Calculated properties

RPBE run on Al₃Li (Pm3̄m, cubic), Liᵢ defect (remark: the same calculation in r2SCAN missed its lab check on diffusion in compounds) finished: barrier height for migration = 0.22 eV, Q (formation plus migration), stoichiometric crystal at 300 °C = 2.19 eV
DFT-r2SCAN run on diffusion of the Al self-interstitial in bulk NiAl (remark: this method missed its lab check; the defect's lowest form includes an antisite, and might come apart) finished: migration energy (Em) = 0.37 eV
DFT-PBEsol run on C54 titanium disilicide (Fddd, orthorhombic), vacancy-mediated Au diffusion on the Ti sublattice, path: the lowest for long-range travel along one line (remark: not checked against measurements) finished: barrier height for migration = 4.41 eV
PBEsol on r2SCAN geometries run on Ti2AlN (P63/mmc), Co migration by the interstitial mechanism (remark: not checked against measurements) finished: in-plane migration barrier, (001) plane = 0.42 eV, upper-bound activation energy for migration in three dimensions = 5.32 eV, dissolution energy of Co at the rate-limiting saddle point (reference: bulk cobalt) = 1.69 eV
optB86b-vdW on r2SCAN geometries run on titanium trialuminide (I4/mmm, tetragonal), vacancy-mediated Pt diffusion, substitutional on the Al site, paired with V_Al (remark: not checked against measurements; an upper bound; activation energies built on it missed their lab check) finished: in-plane migration barrier, (001) plane = 1.47 eV, upper-bound activation energy for migration in three dimensions = 1.87 eV, highest saddle-point energy for solute jumps, relative to the most stable solute–vacancy pair = 1.50 eV
PBEsol on r2SCAN geometries run on zirconium nitride (Fm3̄m, cubic), vacancy-mediated Ti diffusion, substitutional on the Zr site, paired with V_Zr (remark: not checked against measurements; activation energies built on it missed their lab check) finished: activation energy for migration in three dimensions = 4.14 eV, highest saddle-point energy for solute jumps, relative to the most stable solute–vacancy pair = 3.60 eV
RPBE run on fcc iridium (Fm3̄m, cubic), vacancy-mediated Mn diffusion on the Ir sublattice, path: the lowest for long-range travel finished: barrier height for migration = 2.31 eV
DFT-r2SCAN run on diffusion of the Ti vacancy in bulk rock-salt TiN (remark: not checked against measurements) finished: migration energy (Em) = 3.87 eV
RPBE run on diffusion of the Mo self-interstitial along the coincidence interface of tetragonal MoSi2(110) with bcc Ta(110), matched at 3:7 surface cells, rotated by 24.7°, Ta strained by 1.4% and -3.1% (remark: the same calculation in r2SCAN missed its lab check; an idealized interface; metastable, as the host can rebuild around the defect; the defect's lowest form includes an antisite, and might come apart; may depend on the cell's width) finished: diffusion barrier along [1̄11] = 1.38 eV, Em (in-plane, ⊥ [1̄11]) = 1.38 eV, lowest-direction migration energy relative to bulk = 0.12 eV, migration barrier in the easiest direction minus the bulk's, plus the segregation energy = -3.23 eV
RPBE run on silicon adatom on the hafnium/silicon-terminated (001) face of C49-type HfSi₂, ideal bulk-truncated surface (remark: the same calculation in r2SCAN missed its lab check on pure metals' adatoms; a lower path may exist; this ideal face wouldn't be stable in equilibrium) finished: diffusion barrier Em perpendicular to [100] = 1.59 eV, migration energy barrier Em across [100] with respect to the path's lowest metastable configuration = 1.16 eV
optB86b-vdW on r2SCAN geometries run on hafnium nitride (Fm3̄m, cubic), vacancy-mediated Mn diffusion, substitutional on the N site, paired with V_N (remark: not checked against measurements; activation energies built on it missed their lab check) finished: activation energy for migration in three dimensions = 2.45 eV, highest saddle-point energy for solute jumps, relative to the most stable solute–vacancy pair = 1.73 eV
DFT-r2SCAN run on Ti5Si3 (P63/mcm), Pt migration by the vacancy mechanism, on Ti's site, paired with a vacancy of Ti (remark: not checked against measurements; a lower electronic state may exist; activation energies built on it missed their lab check) finished: diffusion barrier along [001] = 2.81 eV, upper-bound activation energy for migration in three dimensions = 3.06 eV, highest saddle-point energy for solute jumps, relative to the most stable solute–vacancy pair = 2.22 eV
DFT-PBEsol run on wurtzite ZnO (P63mc), Cu migration by the vacancy mechanism, path: the lowest for long-range travel within one plane, on Zn's site, paired with a vacancy of Zn, charge -2 (remark: not checked against measurements) finished: barrier height for migration = 1.03 eV
DFT-r2SCAN run on the Si vacancy on Nb/Si-terminated C40 NbSi2(11-20), ideal cut, lowest-energy termination (remark: this method missed its lab check on pure metals' adatoms; its lowest form is Si vacancy plus Si on Nb's site plus Nb on Si's site; this ideal face wouldn't be stable in equilibrium) finished: diffusion barrier Em along [001] = 1.86 eV, diffusion activation energy Q = E_f + Em along [001], stoichiometric crystal at 300 °C = 3.05 eV, transition-state energy above the lowest-lying metastable state on the migration path along [001] = 1.54 eV
RPBE run on surface Al vacancy on Al-terminated Al₄Ca(112) (I4/mmm phase), most stable termination, unreconstructed (remark: the same calculation in r2SCAN missed its lab check on pure metals' adatoms; a lower path may exist) finished: diffusion barrier Em perpendicular to [1̄10] = 1.01 eV, activation energy Q for diffusion transverse to [1̄10], formation plus migration, at exact stoichiometry and 300 °C = 1.80 eV
PBEsol on r2SCAN geometries run on tantalum disilicide (P6₂22, hexagonal), vacancy-mediated Cu diffusion, substitutional on the Ta site, paired with V_Ta (remark: not checked against measurements; an upper bound; activation energies built on it missed their lab check) finished: activation energy for migration in three dimensions = 5.37 eV, highest saddle-point energy for solute jumps, relative to the most stable solute–vacancy pair = 1.79 eV